Calculations on Ba16O48Sn15Th in Fm-3m with B3LYP yield an atomic volume of 14.8 Å³ per atom. With r2SCAN meta-GGA, we obtain for Cu2GeS2Se2Sr in P3121 an atomic volume of 22.4 Å³ per atom. Calculations on B3INa4O12Si3 in P-43n with r²SCAN+rVV10 yield an atomic volume of 12.9 Å³ per atom. Calculations on Pt2Cu in P-3m1 with r2SCAN meta-GGA yield an atomic volume of 14.2 Å³ per atom. Calculations on GaMn2Ni4Sn in P4/mmm with r2SCAN meta-GGA yield an atomic volume of 12.8 Å³ per atom. With r2SCAN meta-GGA, we obtain for AlPt5Ta in P4/mmm an atomic volume of 15.8 Å³ per atom. With r²SCAN+rVV10, we obtain for ordered Ta5Te2.5Se6.5 in Cmc21 an atomic volume of 22.5 Å³ per atom. Calculations on Ga2La6Pt in P-62m with r2SCAN meta-GGA yield an atomic volume of 29.6 Å³ per atom. With r2SCAN meta-GGA, we obtain for BiCeHf6O32Si8 in I-4 an atomic volume of 11.2 Å³ per atom. With r2SCAN meta-GGA, we obtain for Cd2GaGe2InN6 in I-42d an atomic volume of 13.1 Å³ per atom. Calculations on HfPt2S4 in C2/m with r²SCAN+rVV10 yield an atomic volume of 21.7 Å³ per atom. Calculations on HfMg2Pd2 in I4/mmm with r2SCAN meta-GGA yield an atomic volume of 17.8 Å³ per atom. With r2SCAN meta-GGA, we obtain for O20SbTi6Zr3 in P2 an atomic volume of 10.8 Å³ per atom. With r²SCAN+rVV10, we obtain for Bi9Lu6MgTe24 in R3m an atomic volume of 34.0 Å³ per atom. With r2SCAN meta-GGA, we obtain for La9Ni38 in R-3m an atomic volume of 14.5 Å³ per atom. With r2SCAN meta-GGA, we obtain for Mo4C3 in P63/mmc (no spin) an atomic volume of 11.2 Å³ per atom. With r²SCAN+rVV10, we obtain for La2PbSb2Te3 in P4/nmm an atomic volume of 31.6 Å³ per atom. With r2SCAN meta-GGA, we obtain for LaO6SbTi in P2/c an atomic volume of 13.6 Å³ per atom. Calculations on KNaO4Ti in C2/c with HSE06 hybrid DFT yield an atomic volume of 13.5 Å³ per atom. Calculations on BPt27Sc9 in P63/mcm (no spin) with r2SCAN meta-GGA yield an atomic volume of 15.6 Å³ per atom. Calculations on Ni7Pt4Zn2In3N2 in P4/mmm with r2SCAN meta-GGA yield an atomic volume of 12.8 Å³ per atom. Calculations on CeMgSc4Nb6O24 in P-1 with r2SCAN meta-GGA yield an atomic volume of 11.8 Å³ per atom. With r2SCAN meta-GGA, we obtain for Fe2P-type GePd2 an atomic volume of 15.1 Å³ per atom. Calculations on MnSiTe3 in P-31c with r2SCAN meta-GGA yield an atomic volume of 28.7 Å³ per atom. With r2SCAN meta-GGA, we obtain for CsO6Ra3Ta in R-3c an atomic volume of 19.8 Å³ per atom. Calculations on As4F2Ge2S9 in C2/m with HSE06+D3 yield an atomic volume of 23.0 Å³ per atom. With r²SCAN+U, we obtain for ordered aeschynite-type FeO6WY an atomic volume of 11.6 Å³ per atom. Calculations on Bi19Ca2Mg20Na18Rh in P4 with r²SCAN+rVV10 yield an atomic volume of 28.1 Å³ per atom. Calculations on Ga10Se13 in R3 with r²SCAN+rVV10 yield an atomic volume of 27.2 Å³ per atom. With r2SCAN meta-GGA, we obtain for Co8H64InLa7Li16 in P-3m1 an atomic volume of 8.5 Å³ per atom. With r2SCAN meta-GGA, we obtain for LiBaThZnSi2 in P3m1 an atomic volume of 24.2 Å³ per atom. Calculations on MoGaB in Cmcm with r2SCAN meta-GGA yield an atomic volume of 11.6 Å³ per atom.